Computed values

Task: estimate the HSE06 result for AgCu4Pt2 (R3m) (remark: doubtful: it includes the strain energy of another functional's geometry).
Answer: formation enthalpy -0.1 eV per atom

Q: What does r²SCAN give for a (001)-oriented Ti8Zn surface (I4/mmm) (film 7.8 angstroms in thickness)?
A: The average nearest-neighbor distance ⟨d_NN⟩ is 2.728 Å, the z_max − z_min of the slab's atomic positions is 5.872 Å and the min. internuclear distance is 2.710 Å.

Q: What does r²SCAN give for a neutral Au-on-Pd antisite (site 3 of 3) in Fe2Pd5Au (Pbam) (32-atom cell)?
A: The density of states N(E) averaged over approximately E_F ± 0.4 eV is 0.729 states/eV per atom, the degree of spin polarisation around E_F is -59.72 %, the total magnetic moment per cell is 33.55 Bohr magnetons and the max. atomic spin moment m_s is 3.488 Bohr magnetons.

Q: What does HISS give for the (110) surface of Ba5AgZn4 (P4/mmm) (11.3 Å film)?
A: The work function φ is 2.5 eV.

Task: estimate the r2SCAN+rVV10 result for a (110)-oriented L21 AlFe2Mn surface (film 7.9 angstroms in thickness) (remark: not the ground state; doubtful).
Answer: work function φ 4.8 eV

Task: estimate the r2SCAN+SOC result for a neutral La vacancy (next to 5 Ga and 2 Rh) in La4RhGa3 (Pmm2) (32-atom cell, from the pure elements) (remark: doubtful: it includes the strain energy of another functional's geometry).
Answer: formation enthalpy 2.6 eV

Q: What does HISS give for P substituting for C (next to 3 Nb and 1 Si) in ZrNb2Si2C5 (P3m1) (1 in 20)?
A: The density of states N(E) averaged over approximately E_F ± 0.4 eV is 0.166 states/eV per atom.

Q: What does HSEsol give for a (100)-oriented BaLi2SiTe4 surface (I-42m) (film 15.0 angstroms in thickness)?
A: The calculated smallest direct gap is 1.738 eV.

Q: What does r²SCAN give for the (100) surface of CrRh (Cmmm) (11.4 Å film)?
A: The surface energy per unit area is 3.0 J m-2.

Task: estimate the MS0 result for B2CCo2Tm (I4/mmm).
Answer: density of states N(E) averaged over approximately E_F ± 0.2 eV 0.412 states/eV per atom, degree of spin polarisation around E_F -43.32 % and max. atomic spin moment m_s 1.717 Bohr magnetons

Q: What does r²SCAN give for a P-for-O substitution (2-fold site) in HgO6PdRh2 (Cmmm) (sublattice concentration 1/18)?
A: The density of states N(E) averaged over approximately E_F ± 0.4 eV is 0.619 states/eV per atom.

Task: estimate the AM05 result for a neutral Pd vacancy in As6CoPd (C2/m) (32-atom host supercell, chemical potentials taken from the elemental phases) (remark: doubtful: it includes the strain energy of another functional's geometry).
Answer: formation enthalpy 2.1 eV

Q: What does HSE06 give for a (100)-oriented Ba2Cu3O5 surface (Cmmm) (film 7.9 angstroms in thickness)?
A: The calculated bandgap energy is 0.0 eV.

Task: estimate the Stillinger-Weber (force field) result for Hg2SeTe3Zn2 (P3m1) (remark: without LO-TO splitting).
Answer: highest Γ-point phonon frequency 272 cm⁻¹

Task: estimate the HISS result for a (11-20)-oriented AsBiK6 surface (P-6m2) (film 5.9 angstroms in thickness).
Answer: IP 2.1 eV

Task: estimate the PBEsol result for Co4Fe2Mn2Pd (C2/m) (remark: doubtful).
Answer: density of states N(E) averaged over approximately E_F ± 0.4 eV 1.297 states/eV per atom, degree of spin polarisation around E_F -22.12 %, max. atomic spin moment m_s 2.184 Bohr magnetons and alloy formation enthalpy from the C2/m parent compounds Fe2PdMn6 and Fe2PdCo6 7.305 meV atom⁻¹

Q: What does PBEsol give for neutral N at an interstitial site in Al6CoRu5 (P4/mmm) (24-atom host supercell)?
A: The density of states N(E) averaged over approximately E_F ± 0.4 eV is 0.592 states/eV per atom.

Task: estimate the r2SCAN+D3(BJ) result for a (100)-oriented β-O2Pt surface (film 13.4 angstroms in thickness).
Answer: surface energy per unit area 2.2 J m-2

Q: What does r2SCAN+D3(BJ)-ATM give for neutral H at an interstitial site in Ca2CuF8Sr (P-1) (36-atom host supercell)?
A: The total magnetic moment per cell is 2 Bohr magnetons and the max. atomic spin moment m_s is 0.641 Bohr magnetons.

Task: estimate the r²SCAN result for Li substituting for Bi in skippenite (Bi2Se2Te) (R-3m) (1 in 14) (remark: doubtful: it includes the strain energy of another functional's geometry).
Answer: substitution energy 0.2 eV

Q: What does HSEsol give for a neutral Pd vacancy (site 1 of 5) in AgCrPd14 (P4/mmm) (32-atom host supercell)?
A: The density of states N(E) averaged over approximately E_F ± 0.4 eV is 0.597 states/eV per atom, the degree of spin polarisation around E_F is -60.30 % and the max. atomic spin moment m_s is 3.598 Bohr magnetons.

Q: What does PBEsol give for Ga2SnTe (I-42d)?
A: The volume is 30 Å³/atom.

Q: What does PBEsol give for the (100) surface of SrCrMn2F8 (Cmmm) (7.0 Å film) (remark: not the ground state)?
A: The net magnetization is 1.2 μ_B/atom.

Task: estimate the LDA result for a (10-10)-oriented CdMgS3Zn surface (P6_3mc) (film 6.9 angstroms in thickness) (remark: doubtful: it includes the strain energy of another functional's geometry).
Answer: surface energy per unit area 0.9 J m-2